Task: estimate the GGA-PBE result for TiRuNiSi$_{2}$ (I$\bar{4}$m2).
Answer: out-of-plane (c-axis) ρλ product 8.187 10⁻¹⁶ Ω m²

Q: What does PBE+D3(BJ) give for CdI2-type TiTe$_{2}$?
A: The out-of-plane (c-axis) ρλ product is 47.58 10⁻¹⁶ Ω m².

Q: What does r²SCAN give for hcp Mg (at 1 GPa)?
A: The out-of-plane (c-axis) ρλ product is 9.561 10⁻¹⁶ Ω m².

Q: What does r²SCAN give for hcp Ti?
A: The out-of-plane (c-axis) ρλ product is 10.59 10⁻¹⁶ Ω m².

Task: estimate the GGA-PBEsol result for CoPt$_{2}$Ni (R$\bar{3}$m).
Answer: out-of-plane (c-axis) ρλ product 10.90 10⁻¹⁶ Ω m²

Task: estimate the GGA-PBE result for HfMo$_{2}$Si$_{2}$ (I4/mmm).
Answer: out-of-plane (c-axis) ρλ product 8.646 10⁻¹⁶ Ω m²

Task: estimate the GGA-PBE result for LaCu$_{2}$Si$_{2}$ (I4/mmm).
Answer: out-of-plane (c-axis) ρλ product 14.33 10⁻¹⁶ Ω m²

Q: What does GGA-PBE give for MoIrAgCu (P3m1)?
A: The out-of-plane (c-axis) ρλ product is 16.86 10⁻¹⁶ Ω m².